Computed values

Within PBEsol on r2SCAN+rVV10 geometries, a free-standing (101) film of 6 cation layers cut from tetragonal (P42/nmc) ZrO2 (indexed on a 3.6 × 3.6 × 5.2 Å cell, 1×2 cell, bare, doped with 2 Y for Zr and 1 O vacancy per 91 Å² cell, dopants in the middle layers) (remark: not checked against measurements) is found to have a dissolution energy of bixbyite Y2O3 with displaced host cations forming monoclinic ZrO2 of -0.001 eV per Y and an absolute value of the change in the vacuum potential jump on dopant incorporation of 0.20 eV. a free-standing (101) slab of tetragonal (P42/nmc) HfO2 with 6 cation layers (indexed on a 3.6 × 3.6 × 5.2 Å cell, bare, doped with 2 Y for Hf and 1 O vacancy per 45 Å² cell, dopants in the second cation layer) was studied in r2SCAN on r2SCAN+rVV10 geometries (remark: not checked against measurements; the doped film is only metastable), where its dissolution energy of bixbyite Y2O3 with displaced host cations forming monoclinic HfO2 equals -0.692 eV per Y and its change in vacuum-level offset upon doping (face nearer the dopants minus far face) equals -1.14 eV. Within PBEsol on r2SCAN+rVV10 geometries, a slab model of the orthorhombic Pca21 Hf0.5Zr0.5O2 (100) surface (free-standing, 6 cation layers) (polar axis c, Hf and Zr in alternate planes, 1×2 cell, bare, doped with 2 Y for Hf and 1 O vacancy per 51 Å² cell, dopants in the middle layers) (remark: not checked against measurements; the doped film is only metastable) is found to have a dissolution energy of bixbyite Y2O3 with displaced host cations forming monoclinic HfO2 of 0.515 eV per Y. Within r2SCAN+rVV10, a free-standing (01-12) film of 8 cation layers cut from α (corundum, R-3c) Al2O3 (indexed on a 4.8 × 4.8 × 13.0 Å cell, 2×2 cell, bare, doped with 1 Y for Al per 97 Å² cell, dopants in the second cation layer) (remark: not checked against measurements) is found to have a solution energy (taking up bixbyite Y2O3 and giving off corundum) of 1.799 eV per Y and a change in vacuum-level offset upon doping (face nearer the dopants minus far face) of 0.08 eV.